Within r2SCAN meta-GGA, Ga$_\text{Fe}$ in FeZnSn$_{2}$O$_{6}$ (R3, rhombohedral) (1 of 4 replaced) (remark: doubtful: the cells may differ in a second way, such as a distortion that only some of them made, so their differences needn't come from the stated change) is found to have a D(E) averaged from about 0.4 eV below to about 0.4 eV above E$_{F}$ of 0.074 states/eV per atom, a spin polarisation near the Fermi level of -52.58 %, a net spin magnetisation per cell of 11.94 μB and a maximum spin magnetic moment on a single atom of 3.502 μB.

Hg$_\text{In}$ (14-fold site) in Ca$_{4}$MgIn$_{3}$ (R$\bar{3}$m, rhombohedral) (1 of 12 replaced) was studied in HSE06 hybrid DFT, where its D(E) averaged from about 0.4 eV below to about 0.4 eV above E$_{F}$ equals 0.393 states/eV per atom.

Lu5Ge3O (P63/mcm) was studied in r2SCAN meta-GGA, where its D(E) averaged from about 0.4 eV below to about 0.4 eV above E$_{F}$ equals 0.319 states/eV per atom.

In substituting for Pd (site 1 of 5) in MgPd14Sb (P4/mmm) (1 in 28) was studied in DFT (PBEsol), where its D(E) averaged from about 0.4 eV below to about 0.4 eV above E$_{F}$ equals 1.034 states/eV per atom.

Y substituting for Hf (next to 12 Fe, 3 Hf and 1 Ta) in Hf2ZrTaFe8 (P3m1) (25% Y) was studied in r2SCAN meta-GGA, where its D(E) averaged from about 0.4 eV below to about 0.4 eV above E$_{F}$ equals 0.583 states/eV per atom, its spin polarisation near the Fermi level equals 6.13 %, its net spin magnetisation per cell equals 30.07 μB and its maximum spin magnetic moment on a single atom equals 2.596 μB.

Within r²SCAN+SOC, neutral V$_\text{Ti}$ (site 1 of 3) in Ti$_{5}$Pt$_{3}$ (Cmmm, orthorhombic) (32-atom simulation cell) is found to have a D(E) averaged from about 0.4 eV below to about 0.4 eV above E$_{F}$ of 1.175 states/eV per atom.

Within DFT (PBEsol), a neutral Pt-on-Co antisite in ZrCoPt2 (I4/mmm) (36-atom cell) is found to have a D(E) averaged from about 0.4 eV below to about 0.4 eV above E$_{F}$ of 0.729 states/eV per atom, a spin polarisation near the Fermi level of -49.76 %, a net spin magnetisation per cell of 11.57 μB and a maximum spin magnetic moment on a single atom of 1.430 μB.

Within HISS, Mn$_\text{Mo}$ in D019 MoIr$_{3}$ (1 of 6 replaced) is found to have a D(E) averaged from about 0.4 eV below to about 0.4 eV above E$_{F}$ of 0.344 states/eV per atom, a spin polarisation near the Fermi level of 2.12 %, a net spin magnetisation per cell of 4.724 μB and a maximum spin magnetic moment on a single atom of 4.330 μB.

Pd substituting for Nb in NbS (P-3m1) (1 in 18) was studied in rev-vdW-DF2, where its D(E) averaged from about 0.4 eV below to about 0.4 eV above E$_{F}$ equals 0.573 states/eV per atom.

Au$_\text{Pd}$ in SrCa$_{2}$YPd (P2/m, monoclinic) (1 of 6 replaced) was studied in HSE06 hybrid DFT, where its D(E) averaged from about 0.4 eV below to about 0.4 eV above E$_{F}$ equals 0.772 states/eV per atom.

Within mBEEF, Sr$_{3}$Au$_{4}$Cu$_{2}$ (C2/m, monoclinic) is found to have a D(E) averaged from about 0.4 eV below to about 0.4 eV above E$_{F}$ of 0.380 states/eV per atom.

Within DFT (PBEsol), Ru$_{3}$CoRh$_{2}$Al$_{6}$ (Cmmm, orthorhombic) (remark: doubtful: it relaxed to a cell whose proportions differ from the given one's by over 8%) is found to have a D(E) averaged from about 0.4 eV below to about 0.4 eV above E$_{F}$ of 0.511 states/eV per atom, a Hill-averaged shear modulus G$_{H}$ of 118.4 GPa, an E$_{VRH}$ of 299.2 GPa, a highest Gamma-point phonon wavenumber of the calculated cell of 385.2 cm⁻¹, a formation energy referenced to the P4/mmm phases of RuCoAl$_{2}$ and RuRhAl$_{2}$ of 7.414 meV atom⁻¹ and a Poisson's ratio (Hill) of 0.264.

Within r²SCAN+SOC, Mo$_\text{Sc}$ (11-fold site) in Sc$_{6}$RuTe$_{2}$ (P31m, trigonal) (1 of 18 replaced) is found to have a D(E) averaged from about 0.4 eV below to about 0.4 eV above E$_{F}$ of 0.767 states/eV per atom.

Within DFT (PBEsol), La$_{4}$CuZn (P4/mmm, tetragonal) is found to have a D(E) averaged from about 0.4 eV below to about 0.4 eV above E$_{F}$ of 1.165 states/eV per atom.

Ba substituting for Sr in SrCaAu2Sn2 (P-3m1) (1 in 6) was studied in HSE06 hybrid DFT (remark: doubtful), where its D(E) averaged from about 0.4 eV below to about 0.4 eV above E$_{F}$ equals 0.304 states/eV per atom.

Within DFT (PBEsol), Mg$_{2}$CeSi$_{2}$ (P4/mmm, tetragonal) (remark: doubtful: the average over energy may be far from the value at the Fermi level itself, and can even change the other way) is found to have a D(E) averaged from about 0.4 eV below to about 0.4 eV above E$_{F}$ of 1.807 states/eV per atom.